Calculated properties

AsInS (P2₁/m)
functional: r2SCAN+rVV10
total magnetic moment per atom: 0.00 μ_B/atom

AlHfPd₄ (I4/mmm)
functional: r2SCAN meta-GGA
formation energy per atom: -0.89 eV/atom

Co₂CuO₄ (110) surface (I4₁/amd)
functional: r2SCAN meta-GGA
remark: may be polar
surface energy σ: 1.69 J/m2

stannite CdCu₂SiTe₄ (I4̄2m)
functional: r2SCAN meta-GGA
K0: 54 GPa